tetragonal MgSn3O4 [I4mm] / r2SCAN+D3(BJ) / atomic volume 17.0 A^3/atom
rhombohedral Ti3O [R32], P = 4 GPa / DFT (r2SCAN) / D(E) averaged from about 0.4 eV below to about 0.4 eV above E_F 0.658 states/eV per atom
tetragonal ordered Hg0.5Cd0.5S0.5Te0.25Se0.25 [P4/mmm] / hybrid DFT (HSE06) / calculated VBM–CBM gap 0.00 eV
tetragonal Na3MoO4 [I-42m] / hybrid DFT (HSE06) / calculated VBM–CBM gap 1.94 eV